Simulation summary

[PBE0-D3(BJ)/SMD//B3LYP-D4] the aqueous oxidation of the Ge-Si bond of GeH2(SiH3)-SiH3 (a cluster model of SiGe) by H2O2 with NH3, 3 further explicit waters, etchant at 1 mol/L, its parts already together, multistep oxidation (remark: this method missed its lab check; the change with temperature is unreliable; the vibrations don't confirm a saddle; ωB97M-V's barriers for Ge and SiGe are far above those from measured etch rates): base-10 logarithm of the per-bond Eyring rate in s⁻¹ at 80 °C and a pre-associated etchant concentration of 1 mol L⁻¹ = -1.1
[PBE0-D3(BJ)/SMD//B3LYP-D4] aqueous cleavage of the B-O bond of B(OH)2-OSi(OH)3 (a cluster model of borosilicate glass) by HF with HCl, extra explicit H2O: 3, etchant: 1 mol/L, preassociated, mechanism: associative (remark: this method missed its lab check; the change with temperature is unreliable): base-10 logarithm of the per-bond Eyring rate in s⁻¹ at 80 °C and a pre-associated etchant concentration of 1 mol L⁻¹ = 5.9
[ωB97M-V/C-PCM//B3LYP-D4] Si-Ge bond oxidation in an aqueous medium with HO₂⁻ as the oxidant (SiGe represented by a SiH(SiH₃)₂-GeH₃ cluster), multistep oxidation in 1 M etchant with 3 extra explicit solvent waters (remark: this method missed its lab check; the change with temperature is unreliable; ωB97M-V's barriers for Ge and SiGe are far above those from measured etch rates): log₁₀(k_TST/s⁻¹) per bond (80 °C, [etchant] = 1 M) = 5.4
[PBE0-D3(BJ)/SMD//B3LYP-D4] the aqueous cleavage of the Ge-O bond of GeCl3-OGeH3 (a cluster model of GeO2) by acid hydrolysis with H3O⁺, 3 further explicit waters, etchant at 1 mol/L, associative path (remark: this method missed its lab check; the change with temperature is unreliable): log₁₀(k_TST/s⁻¹) per bond (80 °C, [etchant] = 1 M) = 1.0, log₁₀(k_TST/s⁻¹) per bond (160 °C, [etchant] = 1 M) = 1.2
[PBE0-D3(BJ)/SMD//B3LYP-D4] the aqueous cleavage of the Ga-O bond of Ga(OH)2(H2O)-OGa(OH)2(H2O) (a cluster model of Ga2O3) by HF with H3O⁺, 3 further explicit waters, etchant at 1 mol/L, its parts already together, a path on which the metal first binds the new group (remark: this method missed its lab check; the change with temperature is unreliable; the metal has fewer neighbors than in many solids, so may react far more easily than its film; the metal may hold too few waters; ωB97M-V's barriers on metals are below measured ones; forms with a further bridge, which can be much lower, were left out): base-10 logarithm of the per-bond Eyring rate in s⁻¹ at 80 °C and a pre-associated etchant concentration of 1 mol L⁻¹ = 5.9
[PBE0-D3(BJ)/SMD//B3LYP-D4] aqueous-phase reaction of HF with Si(SiH₃)F₂-SiH₃ (Si cluster model) that breaks the Si-Si bond, no further explicit waters, etchant at 1 mol/L, direct path with no adduct (remark: this method missed its lab check; the change with temperature is unreliable): log₁₀(k_TST/s⁻¹) per bond (80 °C, [etchant] = 1 M) = -12.0
[r2SCAN-D4/SMD//B3LYP-D4] Si-O bond breaking by H₂F₃⁻(aq) in SiO₂ modeled as a SiF₃-OSi(OH)₃ cluster, 3 added explicit waters, c(etchant) = 1 mol/L, along the associative path (remark: this method missed its lab check; the change with temperature is unreliable): log₁₀(k_TST/s⁻¹) per bond (80 °C, [etchant] = 1 M) = 9.5
[LC-ωPBE-D3(BJ)/SMD//B3LYP-D4] hydrolytic cleavage of the germanium–oxygen bond of the GeO₂ model compound GeCl₃-OGeH₃ by H2O in an aqueous medium, in neat water with 3 additional explicit waters, associative route (remark: this method missed its lab check; the change with temperature is unreliable; the vibrations don't confirm a saddle): base-10 logarithm of the per-bond Eyring rate (s⁻¹) in neat water at 80 °C = 5.0, base-10 logarithm of the per-bond Eyring rate (s⁻¹) in neat water at 160 °C = 4.8
[r2SCAN-D4/SMD//B3LYP-D4] the aqueous cleavage of the Ge-Si bond of Ge(SiH3)(OH)2-SiH3 (a cluster model of SiGe) by HCl, 3 further explicit waters, etchant at 1 mol/L, its parts already together, direct path with no adduct (remark: this method missed its lab check; the change with temperature is unreliable; ωB97M-V's barriers for Ge and SiGe are far above those from measured etch rates): base-10 logarithm of the per-bond Eyring rate in s⁻¹ at 80 °C and a pre-associated etchant concentration of 1 mol L⁻¹ = -9.6
[PBE0-D3(BJ)/SMD//B3LYP-D4] aqueous cleavage of the Al-O bond of [Al(OH)3-OSi(OH)3]⁻ (a cluster model of a silicate of Al) by water, hydrolyzed in pure water, 3 more waters included explicitly (remark: this method missed its lab check; the change with temperature is unreliable; the metal has fewer neighbors than in many solids, so may react far more easily than its film; the metal may hold too few waters; ωB97M-V's barriers on metals are below measured ones; forms with a further bridge, which can be much lower, were left out): base-10 logarithm of the per-bond Eyring rate (s⁻¹) in neat water at 80 °C = 2.3, base-10 logarithm of the per-bond Eyring rate (s⁻¹) in neat water at 160 °C = 2.3
[ωB97M-V/C-PCM//B3LYP-D4] silicon–oxygen bond rupture by F⁻ in water for the Si(OH)₃–OHf(OH)₃ cluster representing hafnium silicate, 3 added explicit waters, c(etchant) = 1 mol/L, along the associative path (remark: this method missed its lab check; the change with temperature is unreliable; the metal has fewer neighbors than in many solids, so may react far more easily than its film; the metal may hold too few waters; forms with a further bridge, which can be much lower, were left out): log₁₀(k_TST/s⁻¹) per bond (80 °C, [etchant] = 1 M) = 2.1
[LC-ωPBE-D3(BJ)/SMD//B3LYP-D4] Si-O hydrolysis aided by F⁻ (aqueous, SiO₂ modeled as the cluster Si(OH)₃-OSi(OH)₃), 3 added explicit waters, c(etchant) = 1 mol/L, along the associative path (remark: this method missed its lab check; the change with temperature is unreliable): log₁₀(k_TST/s⁻¹) per bond (80 °C, [etchant] = 1 M) = 1.7
[PBE0-D3(BJ)/SMD//B3LYP-D4] H₂PO₄⁻-assisted hydrolysis of the Si–N bond in SiF₃-N(SiH₃)₂ (a silicon nitride cluster model) in aqueous solution, 3 added explicit waters, c(etchant) = 1 mol/L, along the associative path (remark: this method missed its lab check; the change with temperature is unreliable; another path, with a much lower barrier, may be taken instead; ωB97M-V's Si-N barriers are far below those from measured etch rates): log₁₀(k_TST/s⁻¹) per bond (80 °C, [etchant] = 1 M) = 5.4, log₁₀(k_TST/s⁻¹) per bond (160 °C, [etchant] = 1 M) = 5.0
[LC-ωPBE-D3(BJ)/SMD//B3LYP-D4] B-O cleavage by aqueous OH⁻ etchant in a B(OH)₂-OSi(OH)₃ cluster model of BSG (borosilicate glass), 3 added explicit waters, c(etchant) = 1 mol/L, along the associative path (remark: this method missed its lab check; the change with temperature is unreliable): log₁₀(k_TST/s⁻¹) per bond (80 °C, [etchant] = 1 M) = 5.5
[r2SCAN-D4/SMD//B3LYP-D4] Si-Ge bond breaking by HF₂⁻(aq) in SiGe modeled as a SiH₂(GeH₃)-GeH₃ cluster, 3 added explicit waters, c(etchant) = 1 mol/L, along the associative path (remark: this method missed its lab check; the change with temperature is unreliable; rough, as its top isn't a saddle; ωB97M-V's barriers for Ge and SiGe are far above those from measured etch rates): log₁₀(k_TST/s⁻¹) per bond (80 °C, [etchant] = 1 M) = -0.1
[r2SCAN-D4/SMD//B3LYP-D4] aqueous cleavage of the Si-N bond of Si(OSi(OH)3)(OH)2-NHSiH3 (a cluster model of nitride with silica on it) by acid hydrolysis with H3O⁺, 3 added explicit waters, c(etchant) = 1 mol/L, along the associative path (remark: this method missed its lab check; the change with temperature is unreliable; ωB97M-V's Si-N barriers are far below those from measured etch rates): log₁₀(k_TST/s⁻¹) per bond (80 °C, [etchant] = 1 M) = 5.9, log₁₀(k_TST/s⁻¹) per bond (160 °C, [etchant] = 1 M) = 4.9